Simulation summary

| formula | case | functional | remark | result |
|---|---|---|---|---|
| gas-phase dissociative electron attachment e⁻ + SnHEt2 → SnEt2⁻ + H | - | r²SCAN-D4//ωB97X-D3(BJ) | not checked against measurements | thermodynamic threshold (T = 0 K) 1.11 eV |
| hydroxylated monoclinic ZrO2(-111) with 4.5 bridging OH/nm² | reaction O-H* + Zr(NEtMe)4 → O-Zr(NEtMe)3* + HNEtMe (first ligand exchange), 1.33 nm² supercell | rev-vdW-DF2//r²SCAN+rVV10 | r2SCAN+rVV10 missed its lab check on barriers | overall energy barrier including desorption (largest rise from any state to a later one) 0.52 eV |